formula & symmetry & theory & formation energy [eV/atom] \\
\hline
NdPtSb & No. 216 & PBE & -1.1 \\